Crystal, System, Theory, Remark, Result
pristine TiN(100), "surface Ti atom (bonded to 5 N, and to Cl of the adsorbate; level with the adsorbate-free surface's top heavy atom; one of 4 alike) beside intact adsorbed TaCl5, surface concentration Γ = 0.86 nm⁻²", r²SCAN ΔSCF on r²SCAN+rVV10 geometries, "its lab check passed, but had no case like this", ΔBE(Ti 2p3/2) vs. the substrate peak 0.20 eV; Ti 2p3/2 initial-state shift vs. the substrate line 0.25 eV; screening component of the substrate-referenced titanium 2p3/2 binding-energy shift -0.05 eV
amorphous Al2O3 with 7.2 OH per nm², "Ti atom (bonded to 4 O, and to O of the surface) of intact adsorbed Ti(OMe)4, coverage 0.90 per nm²", PBEsol ΔSCF on r²SCAN+rVV10 geometries, "not checked against measurements; one small patch, and a learned potential made the glass; the surface is metastable, as it has a lower form; less sure, as electrons probably drifted into a level that the hole pulls down; less sure for a transition metal in a compound", core-level Ti 2p3/2 binding-energy shift (relative to Ti bonded to 4 O in gaseous Ti(OMe)4) 0.29 eV
bare (001) surface of C54-TiSi₂, "surface Ti atom (bonded to H and 8 Si, and to Si of the adsorbate; 0.1 Å above the adsorbate-free surface's top heavy atom) beside intact adsorbed SiH2Cl2, surface concentration Γ = 0.64 nm⁻²", RPBE ΔSCF on r²SCAN+rVV10 geometries, "its lab check passed, but had no case like this; the thin slab distorts; the surface is metastable, as it has a lower form; at best metastable, as a reacted form is lower", ΔBE(Ti 2p3/2) vs. the substrate peak 0.51 eV
hydroxylated anatase TiO₂(001) surface (4.7 terminal OH/nm²), "Ti atom (in Cl2Ti; bonded to 2 Cl, and to 2 O of the surface) of the adsorbed product of the step O-H* + O-TiCl3* → (O)2TiCl2* + HCl (earlier: TiCl4 binds at O-H and loses Cl as HCl), surface concentration Γ = 0.78 nm⁻²", PBEsol ΔSCF on r²SCAN+rVV10 geometries, not checked against measurements; the real surface's full reconstruction is left out; the product may have lower forms; less sure for a transition metal in a compound, Ti 2p3/2 binding energy shift relative to Ti bonded to 4 Cl in gas-phase TiCl₄ -1.83 eV